Within PBEsol, Al2Cu2Te3S (C2, no. 5) is found to have a mean distance from the Al site to its 4 nearest neighbours of 2.545 Å.
Within r2SCAN, Al3PAsSb (Cm) is found to have a mean distance from the Al site to its 4 nearest neighbours of 2.505 Å.
Al2SeS (P2/m, no. 10) was studied in HSE06, where its mean distance from the Al site to its 4 nearest neighbours equals 2.424 Å.
AlIn3AsSb3 (Pm, no. 6) was studied in r2SCAN, where its mean distance from the Al site to its 4 nearest neighbours equals 2.664 Å.